Calculated properties

Nb-substituted 2H-MoTe2 (P63/mmc, 12.5% of the Mo sublattice, 1.6×10²¹ dopants/cm³), non-SOC calculation, bulk layered phase, ordered array of charge-neutral dopants, undoped lattice constants from r2SCAN+rVV10; TASK on r2SCAN+rVV10 geometries (remark: not checked against measurements); mean energy of the majority-spin Nb d level in the conduction band above the valence band edge 2.31 eV; lower band edge of the majority-channel Nb d resonance in the conduction band with respect to the VBM 2.05 eV; top of the Nb d level in the majority-spin channel of the conduction band above the valence band maximum 2.55 eV; filling of the majority-spin Nb d level in the conduction band 0.0 %; localization on Nb of the majority-spin Nb d level in the CB 40 %